Simulation summary

Compound  Symmetry  System  Functional  Remark  Surface energy [J/m²]
half-Heusler BiNiLu  -  (210) surface, nonmagnetic calculation  r2SCAN  -  1.35
Hg3Te2I2  #199  (110) surface  r²SCAN+rVV10  -  0.27
Sr6Sn2NH  Fm-3m  (110) surface  r2SCAN  -  0.77
Pt4Ge3Sb2Te3  #1  (010) surface  r²SCAN+rVV10  -  1.09
CdAgSCl  #123  (100) surface  r2SCAN  perhaps lowered by a distortion  0.26
CdMgCs2Br6  #225  (211) surface  r²SCAN+rVV10  -  0.29
GaIn2LiF6  #225  (331) surface  r2SCAN  perhaps lowered by a distortion  0.18
SnTi2C MAX phase  #194  (10-10) surface  PBEsol  -  1.73